Computed values

Calculations on AgPb2Cu2(AsO4)3 in I41/a with DFT-r2SCAN yield a formation energy per atom of -1.14 eV atom⁻¹.
Calculations on Tl3TaS2 in R3m with r2SCAN+rVV10 yield a formation energy per atom of -0.65 eV atom⁻¹.